First-principles data

At the r²SCAN level, Sn4Zn3CuBa2 (P-4m2) shows a V/N of 25 Å3/atom. At the r²SCAN+U level, RhNiBiO6 (P42nm) shows an electron mass m* in the basal (ab) plane of 1.5 m_0 and an electron mass parallel to the c-axis of 10 m_0. At the r²SCAN+rVV10 level, Rb3KAu6S5 (P31m) shows an ab-plane hole mass of 4.2 m_0 and a hole mass parallel to the c-axis of 2.1 m_0. According to r²SCAN with spin–orbit coupling, IrFeCr2N (Pmm2) has a MAE/V of 3.02 MJ/m³ and an E_MCA of 0.37 meV per magnetic atom. According to HSE06, SrSF (Cmce) has a calculated minimum vertical gap between the valence and conduction bands of 3.38 eV and a bandgap calculated with spin–orbit coupling (SOC) of 2.72 eV. At the HSE06 level, Cu2TeBr6 (R-3) shows a calculated minimum vertical gap between the valence and conduction bands of 2.40 eV, a bandgap calculated with spin–orbit coupling (SOC) of 1.99 eV and a calculated minimum direct band gap with spin-orbit coupling of 2.14 eV. At the r²SCAN level, La4Cu3Zn (Pmm2) shows a K_0 of 51 GPa. At the r²SCAN level, PdSr2Si3 (Fmmm) shows a (ρλ)_max (worst transport axis) of 63.7 ×10⁻¹⁶ Ω m².